Crystal	System	Method	Remark	Result
orthorhombic Sb2S3	chlorine dopant on a sulfur site (ClS), on the 4c site with 3 Sb neighbours at a mean 2.75 Å	DD-RSH-CAM	this method missed its lab check	maximum stable charge state 1 e; lowest stable charge state q -1 e
grain-boundary W in fcc Cu, S11 (332)[1-10] symmetric tilt boundary	one solute atom per 1.20 nm²	RPBE	only its sign in r2SCAN was checked against measurements	Rice-Wang ΔW_sep per solute, no solute migration to a better surface site after cleavage (< 0 embrittling) 0.76 eV
Ge-Ge bond cleavage by F⁻ in the germanium cluster model Ge(GeH3)(OH)2-GeH3 in water	1 further explicit water, etchant at 1 mol/L, associative path	r2SCAN-D4/SMD//B3LYP-D4	this method missed its lab check; with so few waters the separated reactants lie too high, so the etchant seems too reactive	Gibbs energy ΔG of the post-reactive complex relative to the reactants at infinite separation (25 °C) -12.5 kJ mol⁻¹
Si cluster model SiH(SiH3)2-H undergoing Si-H oxidation by aqueous HO2⁻	4 further explicit waters, etchant at 1 mol/L, multistep oxidation	DLPNO-CCSD(T)/CBS//B3LYP-D4 plus ωB97M-V/SMD solvation	this method missed its lab check	free energy of the pre-reaction complex with respect to the isolated reactants at 25 °C 18.6 kJ mol⁻¹; first transition-state free energy referenced to the reactants at infinite separation (silicon–oxygen bond formation, 25 °C) 39.4 kJ mol⁻¹; ΔGIM relative to the sum of the isolated reactants (adduct intermediate, T = 25 °C) 29.1 kJ mol⁻¹; relative Gibbs energy of TS2 at 25 °C (forming H–O, breaking Si–H and O–O, separated reactants = 0) 71.1 kJ mol⁻¹; Gibbs energy ΔG of the post-reactive complex relative to the reactants at infinite separation (25 °C) -420.6 kJ mol⁻¹
H-covered GaP(001)-2×2	neutral S atom on P's site, one H on each dimer, 1.18 nm² cell	rev-vdW-DF2//r2SCAN+rVV10	r2SCAN+rVV10 missed its lab check	E_seg (atomic layer 9 → 7, negative = favorable) -0.05 eV
4H-SiC	chlorine-vacancy pair (ClC–VSi), on the hexagonal site of C and the quasi-cubic site of Si, net spin 1 μB at charge 0 and 0 μB at charge -1	r²SCAN	such barriers missed their lab check, and real ones can be far lower	classical e⁻ capture barrier (CCD curve crossing, q_initial = 0) 0.34 eV; Marcus barrier for electron capture in charge state 0 0.44 eV; Marcus-theory energy barrier to hole capture, initial charge -1 1.29 eV
SiH2Cl2(ads) → SiH2Cl(ads) + Cl(ads) on TiSi2(111) (C54 phase, Si termination, F precoverage 15.4 nm⁻²)	1.36 nm² cell	r2SCAN+rVV10//rev-vdW-DF2	the same calculation in rev-vdW-DF2 missed its lab check on clean surfaces' barriers; the layer has a lower arrangement that the search missed; the surface itself rearranges; counts from the reactant's rearranged layer; may include a further rebuilding of the surface; it binds differently on the clean surface; the clean surface's value is doubtful	change in transition-state energy from the clean surface, with both energies relative to the gas 1.51 eV
baddeleyite (ZrO2)	carbon-yttrium pair (CO–YZr), charge +2, spin 1/2, on the O site with 3 Zr at a mean 2.09 Å, about C1 symmetry, nucleus: O with 1 C at 1.40 Å and 3 Zr at 2.24 to 2.57 Å, 1.4 Å from the atom with the most spin	r2SCAN on HSE06 geometries	-	¹⁷O quadrupole coupling constant -7.52 MHz; net spin within the atom's Voronoi cell 0.084 electrons
a-In-Ga-O (cation ratio In:Ga = 3:1)	H atom (neighbours In at 1.70 Å (which has 4 O), In at 2.03 Å (4 O); nearest O at 2.30 and 2.52 Å) at an O vacancy with one H 2.3 Å away (charge -1; as H on metal; the missing O was bonded to 4 In; the metals nearest to the vacant site are Ga at 1.6 Å, In at 2.2 Å, In at 2.3 Å, In at 2.6 Å and In at 3.7 Å)	r²SCAN	such values missed their lab check, which had only other elements; a learned potential made the glass; it may ionize in a larger cell; metals trap two of the electrons, and in HSE06 such forms are almost never as stable as charge +1	²H quadrupole coupling constant C_Q 0.083 MHz; EFG asymmetry parameter η 0.14
amorphous In-Zn oxide (In:Zn = 1:3)	O atom (neighbours Zn at 1.92 Å (which has 4 O), Zn at 1.95 Å (3 O), Zn at 1.98 Å (4 O), Zn at 2.05 Å (4 O); 2.71 Å from the defect) at an O vacancy (charge 0; the missing O was bonded to 1 In and 3 Zn; nearest metals Zn at 1.5 Å, Zn at 1.5 Å, In at 2.1 Å, Zn at 2.5 Å and Zn at 3.0 Å), 1 eV broadening, energy scale calibrated to ZnO's measured peak	r2SCAN with a full core hole	such values missed their lab check; a learned potential made the glass; it may ionize in a larger cell	O K-edge XANES onset energy at σ = 0.25 Mb 531.84 eV; normalized first moment of the O K-edge XAS spectrum over 528–548 eV 538.55 eV; energy of the 1st of 2 peaks in the oxygen K-edge X-ray absorption spectrum 534.4 eV; energy of the 2nd of 2 peaks in the O K-edge XANES 536.8 eV
clean rutile-TiO2(110) slab	C atom (in CHO2; bonded to H and 2 O) of reacted HCOOH (split into CHO2 (on Ti) and H (on O)), coverage 0.87 per nm²	HSE06 ΔSCF on r2SCAN+rVV10 geometries	other products may be lower; less sure, as electrons probably drifted into a level that the hole pulls down	C 1s binding energy (referenced to the vacuum level of the adsorbate-free surface, calibrated to one measured line) 294.88 eV
diamond (C)	osmium substitutional (OsC), charge +1, spin 1/2, about D2d symmetry, nucleus: C with 4 C at 1.51 to 1.56 Å, 2.59 Å from the atom with the most spin, mean of 8 alike	HSE	-	A_iso(¹³C) 8.60 MHz; b(¹³C) (where A∥ = a + 2b) 1.56 MHz; net spin within the atom's Voronoi cell 0.008 electrons; spin-up minus spin-down s occupation in the atom's PAW sphere 0.001 electrons; spin-up minus spin-down p occupation in the atom's PAW sphere 0.004 electrons
reaction Ni(CH3CH(CH2)CH3)(tmeda)Cl* + H* → Ni(tmeda)Cl* + CH3CH(CH3)CH3* on Al-terminated NiAl(100)	tmeda: tetramethylethylenediamine	rev-vdW-DF2	this method puts whole depositions too far uphill	reaction energy at infinite separation of the adsorbed species -2.69 eV
HfO2(001) (monoclinic, aminated, 3.8 bridging NH2 + 3.8 bridging OH per nm²)	surface Hf atom (bonded to 6 O; 1.7 Å below the adsorbate-free surface's top heavy atom) beside adsorbed atomic O, coverage 0.95 per nm²	r2SCAN ΔSCF on r2SCAN+rVV10 geometries	its lab check passed, but had no case like this; the surface is metastable, as it has a lower form; its calibration, in a metal, may not carry over; at best metastable, as a reacted form is lower; a bond of the surface opens; less sure for a transition metal in a compound	Hf 4f7/2 binding energy (referenced to the vacuum level of the adsorbate-free surface, calibrated to one measured line) 20.89 eV
the gas-phase reaction TiEt(OMe)3 → Ti(OMe)3 + Et	-	a collision-limit estimate on ωB97M-V//PBE0-D3(BJ)	not checked against measurements	log10 of the upper limit to the high-pressure-limit rate constant (s⁻¹) at 200 °C -3.3; log10 of the upper limit to the high-pressure-limit rate constant (s⁻¹) at 300 °C 0.8; log10 of the upper limit to the high-pressure-limit rate constant (s⁻¹) at 400 °C 3.7
aqueous-phase oxidation of SiH2(OH)-GeH3 (a cluster representing SiGe) at the Si-Ge bond by the ClO⁻ ion	3 further explicit waters, etchant at 1 mol/L, an alternative to the lowest path found, multistep oxidation	ωB97M-V/C-PCM//B3LYP-D4	this method missed its lab check; only the oxidant's O transfer was searched, and its Cl transfer may be much faster; ωB97M-V's barriers for Ge and SiGe are far above those from measured etch rates	Gibbs free energy barrier at 25 °C (largest rise from the reactants or any preceding minimum) 33.9 kJ mol⁻¹
a-In-Zn-O (cation ratio In:Zn = 5:1)	O atom (bonded to 3 In and 1 Zn; 2.30 Å from the defect) at an O vacancy (charge +2; the missing O was bonded to 3 In and 1 Zn; nearest metals Zn at 2.1 Å, In at 2.4 Å, In at 2.5 Å, In at 2.6 Å and In at 3.1 Å)	r²SCAN	such values missed their lab check; a learned potential made the glass	oxygen-17 quadrupolar coupling C_Q 2.40 MHz; EFG asymmetry parameter η 0.66
monoclinic (P21/c) HfO2 with La on 12.5% of the cation sites and compensating vacancies on 3.12% of the O sites, with the dopants filling adjacent cation planes in turn, normal to the polar phase's c axis	stress-free, Hf28La4O62 cell	HSE06 on r2SCAN+rVV10 geometries	not checked against measurements; the polar phase is strongly distorted	relative energy with respect to the ferroelectric Pca2_1 phase -19.3 meV per formula unit
bilayer of a-HfO2 on top of a-InGaZn4O7	Zn atom (bonded to 4 O at 1.94 to 2.19 Å; 2.5 Å from the defect's centre; 1.1 Å into the amorphous InGaZn4O7 from the interface) at an O vacancy with added H (charge +3; 1.0 Å into the amorphous HfO2 from the interface) in a stack	PBEsol ΔSCF on HSE06 geometries	atoms' shifts narrowly missed their lab check; one small model of the interface; includes a wider rearrangement of the stack; atoms move off their sites; the passivant doesn't stay bonded at the defect	defect-induced shift in the Zn 2p binding energy of the same atom 0.59 eV; Zn 2p chemical shift due to initial-state effects, relative to the same atom in the defect-free system 0.56 eV; final-state term of ΔEB(Zn 2p) relative to the same atom in the defect-free model 0.03 eV
oxygen vacancy with incorporated nitrogen near the interface between amorphous HfO2 and the amorphous InGa3Zn2O8 beneath it	0.7 Å into the amorphous InGa3Zn2O8 from interface 1	HISS	one site in one model; the glass itself may hold the carrier; includes a wider rearrangement of the stack; an unsure charge correction; the same calculation in HSE06 missed its lab check	ε(+5/+3) − E_VBM, a-InGa3Zn2O8 2.86 eV
SnO2 (P42/mnm) doped on the Sn site at an atomic ratio V/(V+Sn) of 4.17% (1.1×10²¹ cm⁻³)	periodic array of neutral dopants, at the undoped r2SCAN lattice, no spin-orbit coupling	HSE06 on r2SCAN geometries	not checked against measurements; one dopant per cell can't show mixed charge states	number of free carriers per dopant atom in the host bands 0.00
gaseous Ta(NtBu)H3	name: (tert-butylimido)trihydridotantalum	binary-encounter-Bethe (BEB) theory on G0W0 levels//ωB97X-D3(BJ)	not checked against measurements	ionization rate constant Kiz for Maxwellian electrons at Te = 2 eV 5.1e-16 m³/s; ionization rate constant Kiz for Maxwellian electrons at Te = 3 eV 4.4e-15 m³/s; ionization rate constant Kiz for Maxwellian electrons at Te = 5 eV 2.9e-14 m³/s; ionization rate constant Kiz for Maxwellian electrons at Te = 10 eV 1.5e-13 m³/s
the reaction SiF2N(CH3)2* → SiFN(CH3)2* + F* on Si-terminated Mo5Si3(110)	-	optB88-vdW//rev-vdW-DF2	not checked against measurements	reaction energy at infinite separation of the adsorbed species 0.49 eV
one-layer CuInP2Se6 sheet adopting the CuInP2S6 structure	at -2% biaxial strain, relaxed from a polar start, dipole pointing up	DFT-LDA	the same calculation in r2SCAN+rVV10 missed its lab check; another form is lower than the polar one	height of the mobile cation above the mid-plane of the layer 1.282 Å